Zr3TiO8 [I-42m], interstitial C / r²SCAN, against HSE06's band edges / donor ionization energy: 1.68 eV / deepest defect level measured from the nearest band edge: 2.14 eV